Calculated properties

Q: What does rev-vdW-DF2 on r²SCAN+rVV10 geometries give for Zr single atom + 2 V_S2 (adjacent columns) in free-standing 1H-WS₂ monolayer (remark: not checked against measurements; a trap on the path costs more to leave; leaving the opening costs more)?
A: The barrier to pass through the sheet from where it lands is 3.44 eV.

Q: What does HSE06 on r²SCAN+rVV10 geometries give for zinc blende AlN with Zn on 25% of the cation sites and Sn on 25% of the cation sites (stress-free, one quasi-random Al24Zn12Sn12N48 cell) (remark: this method missed its lab check)?
A: The theoretical band gap (counting any defect levels) is 1.8 eV.

Q: What does r²SCAN give for an In atom (with a share of the trapped electrons; neighbours O at 2.06, 2.18 and 2.23 Å; nearest metal Zn at 2.64 Å; 1.6 Å from the defect) at an O vacancy with one H 4.2 Å away (charge -1; as H on metal; the missing O was bonded to 2 In and 2 Zn; the metals nearest to the vacant site are In at 1.6 Å, Zn at 2.0 Å, Zn at 2.5 Å, In at 3.1 Å and Zn at 3.3 Å) in non-crystalline In-Zn oxide of metal composition In:Zn = 1:2 (remark: such values missed their lab check, which had only other elements; a learned potential made the glass; it may ionize in a larger cell; metals trap two of the electrons, and in HSE06 such forms are almost never as stable as charge +1)?
A: The quadrupole coupling C_Q of ¹¹⁵In is 343 MHz and the field-gradient asymmetry η is 0.66.

Task: estimate the result of a mean-field microkinetic model on optB88-vdW//rev-vdW-DF2 (worse than guessing on published processes) for two-step (AB) thermal ALD of Pt on single-crystal Pt(111), A = PtF₆, B = Si₂H₆ (doses: 10 Pa for 2 s then 100 Pa for 10 s, with 5 s purges) (remark: this model missed its lab check; some by-products' volatility is assumed; saturation is unsure, as dense layers rebuild the surface; self-limited growth).
Answer: net Pt growth per cycle (200 °C) 0.48 atoms/nm², net Pt growth per cycle (300 °C) 0.65 atoms/nm² and net Pt growth per cycle (400 °C) 4.6 atoms/nm²

Task: estimate the ωB97M-V//ωB97X-D3(BJ) result for gaseous Nb(O)HEt (name: ethylhydridooxoniobium) (remark: not checked against measurements).
Answer: adiabatic ionization energy 7.16 eV

Q: What does HISS give for oxygen vacancy near the a-ZrO₂/a-Al₂O₃ interface (z = 1.8 Å into amorphous ZrO₂, with z = 0 at interface 1) (remark: one site in one model; the glass itself may hold the carrier; the same calculation in HSE06 missed its lab check)?
A: The transition level above valence band of amorphous ZrO2 (+1/0) is 5.28 eV.

Q: What does HSE06 on r²SCAN geometries give for an O atom (bonded to 4 In; 2.64 Å from the defect) at an O vacancy with one H 3.3 Å away (charge -1; as H on metal; the missing O was bonded to 3 In and 1 Zn; the metals nearest to the vacant site are In at 1.8 Å, In at 1.9 Å, In at 2.0 Å, In at 3.4 Å and In at 3.5 Å) in non-crystalline In-Zn oxide of metal composition In:Zn = 2:1 (remark: such values missed their lab check; a learned potential made the glass; metals trap two of the electrons, and in HSE06 such forms are almost never as stable as charge +1)?
A: The quadrupole coupling C_Q of ¹⁷O is -1.11 MHz.

Task: estimate the RPBE on r²SCAN+rVV10 geometries result for Nb adatom on a free-standing 1T-ZrS₂ monolayer with a nearest-neighbour S divacancy across the layer, one vacancy in the top and one in the bottom face (remark: the same calculation in r2SCAN+rVV10 missed its lab check; includes a lasting relaxation of the sheet; the empty opening is metastable).
Answer: binding energy (at its deepest site, against the free atom, positive if bound) 5.11 eV, energy relative to the free atom (at the transition state for passing through) -3.31 eV, energy relative to an adatom on the pristine sheet (at its deepest site) -0.19 eV and energy relative to an adatom on the pristine sheet (at the transition state for passing through) 1.60 eV

Task: estimate the HSE06 on r²SCAN geometries result for an O atom (bonded to 3 Ga; 3.91 Å from the defect) at interstitial H (charge +1; as a hydroxyl; nearest metals Ga at 2.4 Å, Ga at 2.4 Å, Ga at 2.6 Å, Ga at 2.7 Å and Ga at 3.4 Å) in amorphous Ga2O3 (remark: such values missed their lab check; a learned potential made the glass).
Answer: quadrupole coupling C_Q of ¹⁷O 5.77 MHz

Task: estimate the r²SCAN with a full core hole result for an O atom (neighbours Ga at 1.83 Å (which has 4 O), Ga at 1.87 Å (4 O), Ga at 2.04 Å (5 O)) in non-crystalline Ga-Zn oxide of metal composition Ga:Zn = 2:1 (defect-free, melt-quenched sample 1, broadened by 1 eV, energy scale aligned to the experimental peak of ZnO) (remark: such values missed their lab check; a learned potential made the glass).
Answer: onset of the O K-edge absorption (where the cross-section reaches 0.25 Mb) 532.32 eV, centroid of the O K-edge absorption (over 528 to 548 eV) 539.12 eV, peak energy of the O K-edge absorption (1st of 2 peaks) 534.2 eV and peak energy of the O K-edge absorption (2nd of 2 peaks) 538.0 eV

Task: estimate the ωB97X-D3(BJ) result for the gas-phase TS for protolytic formation of In(PH₂)Cl₂ from InCl₃ and PH₃ with release of HCl (singlet-state reaction).
Answer: magnitude of the imaginary frequency 926 cm-1 and total Hirshfeld charge on the first reactant's atoms -0.16 e

Task: estimate the r²SCAN ΔSCF result for an O atom (neighbours Zn at 1.90 Å (which has 2 O), Zn at 1.96 Å (4 O), Zn at 2.03 Å (5 O), Zn at 2.08 Å (4 O); 2.83 Å from the defect) at an O vacancy (charge 0; the missing O was bonded to 1 In and 2 Zn; nearest metals Zn at 1.2 Å, In at 1.8 Å, Zn at 2.5 Å, Zn at 3.3 Å and Zn at 3.3 Å) in amorphous indium gallium zinc oxide with an atomic ratio of In:Ga:Zn = 2:1:3 (remark: not checked against measurements; a learned potential made the glass).
Answer: core-level O 1s binding-energy shift (relative to its element's mean in the defect-free film) 0.18 eV

Q: What does RPBE//rev-vdW-DF2 give for the elementary step H₂(ads) + Cl(ads) → HCl(ads) + H(ads) on Al/Rh-terminated RhAl(110) at a precoverage of 6.9 Cl nm⁻² (1.01 nm² of surface per periodic cell) (remark: an adsorbed state may be short-lived)?
A: The reverse activation barrier from the separately adsorbed products is 0.53 eV.

Q: What does r²SCAN+rVV10 give for the reaction B-N + HBr → B-Br + H-N of one molecule with one B-N bond in non-crystalline SiBCN with 8 atom % H (represented by Si₂₈B₂₄N₅₄C₈H₁₀) (at one 1.43 Å bond picked as typical, with the attacked B bonded to 2 N and 1 C, and the leaving N to 2 B and 1 Si at angles of 107° and 120° to the bond, at the transition state) (remark: the glass is a bond-switching model; the highest of 2 saddles; the attacked bond doesn't fully break)?
A: The Bader charge of the attacked B is 2.14 e, the Bader charge of the leaving N is -2.19 e, the Bader charge of the molecule's Br is -0.31 e and the Bader charge of the transferred H is 0.29 e.

Q: What does r²SCAN give for a defect pair of substitutional Si on the Ga site and substitutional C on the As site (SiGa–CAs) in GaAs (charge 0, C3v symmetry, local vibrational mode: the highest of 4, shared by the defect's C and Si)?
A: The harmonic wavenumber is 641 cm-1, the harmonic wavenumber (64-site cell, one k-point) is 651 cm-1, the harmonic wavenumber (³⁰Si in place of ²⁸Si at the defect's Si) is 637 cm-1 and the harmonic wavenumber (¹³C in place of ¹²C at the defect's C) is 621 cm-1.

Q: What does PBEsol ΔSCF on r²SCAN geometries give for a defect pair of substitutional Si on the La site and substitutional Hf on the La site (SiLa–HfLa) in hexagonal La₂O₃ (P3̄m1, no. 164) (charge +2, atom: O with 1 Si at 1.68 Å, 1 Hf at 2.17 Å and 2 La at 2.55 Å, 1.7 Å from the defect) (remark: such values missed their lab check)?
A: The core-level O 1s binding-energy shift (relative to the same site in the perfect crystal) is 1.54 eV and the core-level O 1s binding-energy shift (relative to the mean over O's sites in the perfect crystal) is 1.67 eV.

Q: What does G0W0@ωB97X-D3(BJ)//ωB97X-D3(BJ) give for gaseous FeCp(CO)2 (name: dicarbonyl(cyclopentadienyl)iron) (remark: not checked against measurements)?
A: The binding energy of occupied level 13 (counted from the highest, with levels of like energy grouped) is 14.3 eV, the binding energy of occupied level 14 (counted from the highest, with levels of like energy grouped) is 14.5 eV, the binding energy of occupied level 15 (counted from the highest, with levels of like energy grouped) is 14.5 eV, the binding energy of occupied level 16 (counted from the highest, with levels of like energy grouped) is 15.3 eV, the binding energy of occupied level 17 (counted from the highest, with levels of like energy grouped) is 15.7 eV and the binding energy of occupied level 18 (counted from the highest, with levels of like energy grouped) is 17.9 eV.

Q: What does r²SCAN ΔSCF on r²SCAN+rVV10 geometries give for an N atom (in C8H24N4Ta; bonded to 2 C and Ta, and to W of the surface; one of 3 alike) of the adsorbed product of the step Ta(NMe2)5 → Ta(NMe2)4* + NMe2* on clean (110) surface of tungsten (0.88 nm⁻² coverage) (remark: not checked against measurements; the product may have lower forms)?
A: The core-level N 1s binding-energy shift (relative to N bonded to 2 C and Ta in gaseous Ta(NMe2)5, a mean over 5 such atoms, after adding the adsorbate-free surface's work function) is 1.23 eV, the initial-state part of the N 1s shift (relative to N bonded to 2 C and Ta in gaseous Ta(NMe2)5, a mean over 5 such atoms, after adding the adsorbate-free surface's work function) is 3.25 eV and the final-state (screening) part of the N 1s shift (relative to N bonded to 2 C and Ta in gaseous Ta(NMe2)5, a mean over 5 such atoms, after adding the adsorbate-free surface's work function) is -2.02 eV.

Q: What does PW6B95-D3(BJ)//ωB97X-D3(BJ) give for the gas-phase abstraction Ti(N(CH3)2)2Cl2 + SiH3 → Ti(N(CH3)2)2Cl + SiH3Cl (remark: the same calculation in ωB97M-V missed its lab check on activation energies)?
A: The activation enthalpy at 298 K (from separated reactants, doublet path) is -8.9 kJ/mol.

Q: What does ωB97M-V/SMD//B3LYP-D4 give for the aqueous cleavage of the Si-Cl bond of Si(SiH3)3-Cl (a cluster model of silicon after a halogen's etch) by acid hydrolysis with H3O⁺ (2 further explicit waters, etchant at 1 mol/L, associative path) (remark: this method missed its lab check; no saddle was found, so a constrained structure stands in for it; probably too high, as the hydronium must stay beside the bond)?
A: The electronic energy of the first transition state relative to the separated reactants (Si-O forms) is 11.9 kJ/mol and the electronic energy of the second transition state relative to the separated reactants (Si-Cl breaks and H transfer) is 37.0 kJ/mol.

Task: estimate the PBEsol ΔSCF on r²SCAN+rVV10 geometries result for an N atom (in a molecule with no bond to the surface; bonded to 2 C and Ta; N-C 1.44 to 1.45 Å, N-Ta 2.03 Å; one of 4 alike) of intact adsorbed Ta(NMe2)5 on (0001)-oriented α-Al₂O₃ with its surface hydroxylated to 15.3 bridging OH per nm² (0.73 nm⁻² coverage) (remark: its lab check passed, but had no case like this).
Answer: core-level N 1s binding energy (from the vacuum level of the adsorbate-free surface, calibrated to one measured line) 402.15 eV

Q: What does DD-r²SCAN give for a defect pair of substitutional Zn on the Al site and substitutional Si on the Al site (ZnAl–SiAl) in AlN (lowest formation energy configuration for each q) (remark: not checked against measurements)?
A: The lowest principal value of the elastic dipole (positive if it expands the crystal) (charge 0) is -0.8 eV, the middle principal value of the elastic dipole (positive if it expands the crystal) (charge 0) is 0.5 eV and the highest principal value of the elastic dipole (positive if it expands the crystal) (charge 0) is 0.8 eV.

Task: estimate the ωB97X-D3(BJ) result for gaseous Fe(CO)4(N2)⁻ (doublet, in loosely held pieces, anion of: tetracarbonyl(dinitrogen)iron).
Answer: shortest Fe-C distance 1.769 Å

Q: What does optB88-vdW//rev-vdW-DF2 give for the reaction ZrCp2Cl2* + Al(CH3)2* → ZrCp2Cl* + Al(CH3)2Cl* on Al-terminated D023-ZrAl3(110) (remark: this method puts whole depositions too far uphill)?
A: The reaction energy (each species adsorbed separately) is -0.55 eV.